According to r2SCAN, an YSc4Zn5(110) slab in P4/mmm, no. 123 (outermost layer YSc4Zn5, subsurface YSc4Zn5) has a workfunction of 3.82 eV.
According to r2SCAN, a L10 MnPt(101) slab (outermost layer MnPt, subsurface MnPt) has a workfunction of 4.92 eV.